Simulation summary

MgTiN2 in R-3m by HSE → computed E_g 1.28 eV
MnSO3·H2O in Ama2 by r2SCAN+U → computed E_g 4.50 eV
cubic Sc₂NiPt in Fm3̄m by r²SCAN → magnetization M 0.00 μB/atom
trigonal BaNi₂O₆ in P3̄1m by r2SCAN+U → ΔH_f -1.02 eV atom⁻¹
tetragonal HgIn₂Te₄ in I4̄2m by r2SCAN+rVV10 → ρ_calc 6.38 g/cm³, E_compound − E_competing phases -16 meV per atom, cohesive energy E_c 2.67 eV atom⁻¹ [measured: HgIn2Te4 (tetragonal, chalcopyrite type, I-4): density 6.595 g/cm³ (calculated from lattice parameters)]
orthorhombic Ca₂MgP₂ in Cmc2₁ by HSE → volume 23.6 A^3/atom
LiY5Sn3 in P63/mcm by GGA-PBE → ρ_calc 5.55 g/cm³, E_compound − E_competing phases 65 meV per atom, cohesive energy E_c 4.19 eV atom⁻¹, density of states at the Fermi energy 0.82 per eV per atom
tetragonal potassium yttrium tetrafluoride in I4₁/amd by optB86b-vdW → ρ_calc 3.76 g/cm³ [measured: KYF4 (trigonal, P31): density 3.49 g/cm³ (300 K)]